First-principles data

SnIr5Gd2B2 (space group P4/mbm, #127)
functional: r2SCAN
formation energy from the elements: -0.7 eV atom⁻¹

Pt3Ac2Si (space group R-3m, #166)
functional: r2SCAN
formation energy from the elements: -0.9 eV atom⁻¹

Li3Co2P3O11 (space group P1, #1)
functional: r2SCAN+U
formation energy from the elements: -2.3 eV atom⁻¹

NaPbF3 (space group R3c)
functional: r2SCAN
formation energy from the elements: -2.7 eV atom⁻¹